Calculated properties

Q: What does DFT (r2SCAN) give for Bi2CuLu (space group P4/nmm, no. 129) (using the LuCuSb2 cell parameters)?
A: The mean nearest-neighbor separation is 2.869 angstrom and the average Bi-site bond length (first coordination sphere) is 2.990 angstrom.

Q: What does DFT (r2SCAN) give for Ag2ScO4 (space group I4_1/a, no. 88) (using the ScCu2O4 cell parameters)?
A: The mean nearest-neighbor separation is 2.012 angstrom and the ⟨d⟩ from the Ag site to its 4 NNs is 1.996 angstrom.

Q: What does DFT (r2SCAN) give for Nb6Co7 (space group R-3m) (on the lattice of Nb6Pd7)?
A: The mean nearest-neighbor separation is 2.674 angstrom and the average Co-site bond length (first coordination sphere) is 2.773 angstrom.

Q: What does hybrid DFT (HSE06) give for InScO3 (space group Pmn2_1, no. 31) (using the YScO3 cell parameters)?
A: The mean nearest-neighbor separation is 2.155 angstrom and the average In-site bond length (first coordination sphere) is 2.338 angstrom.

Task: estimate the DFT (PBEsol) result for Pt2Fe5Mn (space group I4/mmm, no. 139) (using the MnFe5Co2 cell parameters).
Answer: mean nearest-neighbor separation 2.421 angstrom and ⟨d⟩ from the Pt site to its 8 NNs 2.421 angstrom

Task: estimate the DFT (r2SCAN) result for CaIrAlO6 (space group P-31c) (on the lattice of BaIrAlO6).
Answer: mean nearest-neighbor separation 2.000 angstrom and ⟨d⟩ from the Ca site to its 6 NNs 2.601 angstrom

Q: What does DFT (PBEsol) give for AgPt4Y (space group F-43m, no. 216) (using the CaPt4Ag cell parameters)?
A: The mean nearest-neighbor separation is 2.792 angstrom and the ⟨d⟩ from the Y site to its 16 NNs is 3.138 angstrom.

Task: estimate the DFT (PBEsol) result for Cu3Pt4 (space group I4/mmm, no. 139) (using the Au4Cu3 cell parameters).
Answer: mean nearest-neighbor separation 2.618 angstrom and average Pt-site bond length (first coordination sphere) 2.813 angstrom

Task: estimate the DFT (PBEsol) result for CuAlCo5 (space group I4mm, no. 107) (using the Co5NiCu cell parameters).
Answer: mean nearest-neighbor separation 2.425 angstrom and ⟨d⟩ from the Al site to its 12 NNs 2.472 angstrom

Task: estimate the DFT (r2SCAN) result for ordered Ba0.5Ca0.5Cu4As2 (space group C2/m, no. 12) (using the BaCaCu8P4 cell parameters).
Answer: mean nearest-neighbor separation 2.492 angstrom and ⟨d⟩ from the As site to its 4 NNs 2.376 angstrom

Q: What does hybrid DFT (HSE06) give for ordered Ba0.25Ca0.75Se (space group Cmmm, no. 65) (using the BaCa3S4 cell parameters)?
A: The mean nearest-neighbor separation is 2.893 angstrom and the ⟨d⟩ from the Se site to its 6 NNs is 2.950 angstrom.

Task: estimate the DFT (PBEsol) result for CoMn2Cr (space group Fm-3m, no. 225) (ε_biax = +2.4% in the (110) plane, all other strains zero) (remark: doubtful).
Answer: mean nearest-neighbor separation 2.457 angstrom, min. Mn–1NN distance 2.456 angstrom and maximum distance from Mn to its first-shell neighbors 2.500 angstrom